With PBEsol, we obtain for the band of the symmetric Hf-O stretch of OH bonded to two Hf (mixed with the symmetric Hf-O stretch of O bonded to two Hf; skeletal bend at Hf bonded to two Cl and three O; one mode per cell) at the reacting site before the step (O)2HfCl2* + H2O → (O)2HfCl(OH)* + HCl (earlier: HfCl4 binds at O-H and loses Cl as HCl, then the grafted group loses Cl as HCl to another O-H) on hydroxylated (-111) face of monoclinic-phase HfO2 with singly coordinated OH at 2.3 nm⁻² and bridging OH at 2.3 nm⁻² (lateral cell size 1.3 nm²) an avg. bond length (stretching bonds) of 2.114 Å.
Calculations on the reaction CH3CH(CH3)N* + O* → CH3C(CH3)N* + OH* on Cu(111) with r2SCAN+rVV10//rev-vdW-DF2 (remark: not checked against measurements) yield a Δ_rE for separately adsorbed species of -0.64 eV.
With RPBE ΔSCF on r2SCAN+rVV10 geometries, we obtain for a Si atom (in C3H9Si; bonded to 3 C, and to 3 W of the surface) of the adsorbed product of the step SiMe3(NMe2) → SiMe3* + NMe2* on clean W(110) (θ = 0.88 nm⁻²) (remark: its lab check passed, but had no case like this; the product may have lower forms) a Si 2p3/2 core-electron binding energy (CEBE) from E_F on a scale anchored to one measured line of 99.94 eV.
With transition-state theory on r2SCAN+rVV10, we obtain for the reaction Mo(CO)6 → MoC6O6(NH2)* (in which the surface's Si-N bond parts, with what it took from the surface in brackets) at a full inhibitor layer of 2,2,6,6-tetramethyl-3,5-heptanedione (enol) (bound by Hthd + NH2* → C11H19O2* + NH3; 1.7 per nm²), less one molecule per cell, on a-Si3N4 with 4.3 NH2/nm² and 4.3 NH/nm² (10 Pa gas pressure, 1.16 nm² cell) (remark: not checked against measurements; its edge-sharing tetrahedra may be unusually reactive; one patch of a glass that a learned potential made; the product can fall back, so it assumes a further step that takes 1 s; the reference layer relaxed to a lower form; the slab has a lower form; with estimated vibrations) a log10 of the net turnover frequency in s⁻¹ at 150 °C, neglecting competing reactions of -12.5, a log10 of the net turnover frequency in s⁻¹ at 250 °C, neglecting competing reactions of -10.2 and a log10 of the net turnover frequency in s⁻¹ at 350 °C, neglecting competing reactions of -9.2.
With HSE06, we obtain for Co_i in indium gallium zinc oxide (InGaZnO4) [No. 10] (ordered cation arrangement, most stable configuration along its hopping path) (remark: a rival form or path lies close; not checked against measurements) a trace of the relaxation volume tensor for q = +2, E_F at the VBM of 21.0 Å^3 and a relaxation volume for q = +2, E_F at the CBM of 28.4 Å^3.
With DD-r2SCAN, we obtain for Tc_Si in zinc-blende Si0.5Ge0.5 (chemically ordered alloy, total spin moment of 1 μ_B in the 0 charge state and 0 μ_B in the -1 charge state) a (1-/0) defect level above the top of the valence band of 0.42 eV and a (1-/0) defect level below the bottom of the conduction band of 0.68 eV.
Calculations on Ti-doped polar orthorhombic ZrO2 (Pca2₁) with Ti on 6.25% of cation sites (film orientation (111), biaxial strain +2%, alloy model: one Zr30Ti2O64 SQS, domain state: single, tensor axes: 1 = long axis, 3 = P direction from the fluorite reference) with LDA (remark: not checked against measurements) yield a stiffness tensor element c44 of 76 GPa, a stiffness tensor element c55 of 57 GPa and a stiffness tensor element c66 of 106 GPa.
Calculations on the gas-phase ion-pair formation e⁻ + WO2(OEt)2 → WO(OEt)2⁺ + O⁻ + e⁻ with r2SCAN-D4//ωB97X-D3(BJ) (remark: not checked against measurements) yield a thermochemical threshold at 0 K of 12.61 eV.
With RPBE on r2SCAN geometries, we obtain for substitutional Te on the Rh site at the maximum of the generalized stacking fault energy (GSFE) curve for 1/6[11-2] slip on the (111) plane in elemental rhodium (Rh) [No. 225] (remark: not checked against measurements) a segregation energy at the site closest to the fault plane (negative = bound) of -0.250 eV.
Calculations on the reaction [Cu(H2O)6]²⁺ + C4H4O4²⁻ ⇌ [Cu(C4H4O4)(H2O)5] + H2O in aqueous solution (ligand, in any protonation state: succinate) with ωB97M-V/C-PCM//B3LYP-D4 with no outer waters (remark: the same calculation in ωB97M-V/SMD missed its lab check) yield a log K for binding at 25 °C of 24.1.
Calculations on substitutional Se solute on the Mo site at a coherent (112) twin boundary in molybdenum (Mo) [No. 229] with r2SCAN yield a Bader charge of Se at the site nearest the fault plane of -0.90 e, a nearest-neighbour distance of Se at the site closest to the fault plane of 2.72 Å, a selenium Bader net charge away from the fault (bulk-like site) of -0.89 e, a nearest-neighbor distance of Se far from the fault of 2.742 Å and a relaxation volume far from the fault of -0.5 Å^3.
With LDA, we obtain for vacancy-compensated La-doped Hf0.5Zr0.5O2 in the antipolar Pbca structure, 6.25% La on cation sites, 1.56% V_O on O sites (epitaxially strained to the (111) plane of the polar phase at -1% biaxial strain, in its own lowest-energy orientation, single Hf15Zr15La2O63 SQS) (remark: not checked against measurements) a minimum pseudocubic lattice parameter of 4.979 Å, a median of the three pseudocubic lattice parameters of 5.035 Å and a longest pseudocubic lattice parameter of 5.202 Å.